crystal	symmetry	method	calculated energy band gap [eV]
Au2SbSe	Cm, No. 8	HSEsol	0.00